potassium lithium oxide KLiO (P4/nmm, tetragonal)
functional: r2SCAN+rVV10
asymmetry parameter of the electric field gradient at the lithium site: 0.00
⁷Li QCC: 0.166 MHz